{"formula": "Pb5Te3SSe", "sg": "Cm, #8", "xc": "PBEsol", "remark": "without LO-TO splitting", "maximum zone-center phonon frequency (no LO-TO splitting) [1/cm]": 166}
{"formula": "Be2Cd2HgTe5", "sg": "R3m, #160", "xc": "PBEsol", "wavenumber of the lowest-lying optical phonon at the Brillouin zone centre (negative if imaginary) [1/cm]": 17.34}
{"formula": "TaMoRu4Pt2", "sg": "I4/mmm, #139", "xc": "HSE06", "theoretical electronic band gap [eV]": 0.00}
{"formula": "CdNbNi2", "sg": "P4/mmm, #123", "xc": "PBEsol", "remark": "without LO-TO splitting", "maximum zone-center phonon frequency (no LO-TO splitting) [1/cm]": 250}